First-principles data

(11-20)-oriented ordered K0.5Na0.5HgBr3 surface (No. 148), 10.7 Å slab / EV93 / E_vac − E_CBM 3.74 eV
MgCdZnSe3 (P63mc), (10-10) surface, 10.8 Å film / HISS / E_vac − E_CBM 3.72 eV